Simulation summary

first intermediate in the aqueous cleavage of the Si-O bond of SiF3-OHf(OH)3 (a cluster model of a silicate of Hf) by water, 3 further explicit waters, in pure water, associative path; at this point: adduct
functional: B3LYP-D4/C-PCM
Si–O distance to the leaving group: 1.631 Å

first intermediate in the aqueous cleavage of the Si-O bond of SiF3-OSi(OSiH3)3 (a cluster model of SiO2) by water (helped by H3PO4), 3 further explicit waters, etchant at 1 mol/L, associative path; at this point: adduct
functional: B3LYP-D4/C-PCM
Si–O distance to the leaving group: 1.639 Å